Relaxed structures from a DFT study of the recoil ejection of I from the surface of Si(111), with one H on each top Si atom, then modified (H replaced by I: 5.2 per nm²)

They can include metastable forms, forms that only their symmetry keeps from distorting, and reference structures, such as a clean host or a free molecule. Many lattices were held, and may come from another functional. Learned potentials proposed many of the starting structures, and made any amorphous part.

A slab (12 H, 6 I and 54 Si atoms), relaxed in r2SCAN with the first 27 atoms held:
72
Lattice="11.531 0 0 -5.7655 9.9861 0 0 0 25" pbc="T T F"
H 1.922 1.11 2
H 5.765 1.11 2
H 9.609 1.11 2
H 0 4.438 2
H 3.844 4.438 2
H 7.687 4.438 2
H -1.922 7.767 2
H 1.922 7.767 2
H 5.766 7.767 2
Si 1.922 1.11 3.496
Si 5.765 1.11 3.496
Si 9.609 1.11 3.496
Si 0 4.438 3.496
Si 3.844 4.438 3.496
Si 7.687 4.438 3.496
Si -1.922 7.767 3.496
Si 1.922 7.767 3.496
Si 5.766 7.767 3.496
Si 0 0 4.28
Si 3.844 0 4.28
Si 7.687 0 4.28
Si -1.922 3.329 4.28
Si 1.922 3.329 4.28
Si 5.766 3.329 4.28
Si -3.844 6.657 4.28
Si 0 6.657 4.28
Si 3.844 6.657 4.28
Si 0.001 0 6.631
Si 3.839 0.004 6.635
Si 7.687 0.002 6.619
Si -1.923 3.33 6.619
Si 1.923 3.329 6.632
Si 5.761 3.332 6.635
Si -0.001 6.659 6.619
Si 3.845 6.657 6.632
Si 7.683 6.661 6.635
Si -0.003 2.222 7.405
Si 3.844 2.22 7.441
Si 7.688 2.22 7.397
Si -1.922 5.549 7.398
Si 5.766 5.549 7.441
Si 1.918 5.551 7.405
Si -3.844 8.878 7.441
Si 0 8.878 7.398
Si 3.84 8.879 7.405
Si 7.704 2.209 9.744
Si -1.905 5.538 9.744
Si 0.017 8.867 9.743
Si -0.017 2.23 9.752
Si 3.846 2.218 9.816
Si 5.768 5.547 9.816
Si 1.905 5.558 9.752
Si -3.841 8.875 9.816
Si 3.827 8.887 9.752
Si 1.895 1.126 10.538
Si 5.792 1.094 10.517
Si 9.614 1.107 10.547
Si 0.005 4.436 10.547
Si 7.714 4.423 10.517
Si 3.817 4.454 10.538
Si -1.895 7.752 10.517
Si 1.927 7.765 10.547
Si 5.739 7.783 10.538
H 9.604 1.113 12.034
H -0.005 4.442 12.034
H 1.917 7.771 12.034
I 6.004 0.977 12.969
I 1.696 1.246 12.99
I 7.925 4.304 12.969
I 3.617 4.574 12.991
I -1.683 7.635 12.969
I 5.539 7.903 12.99
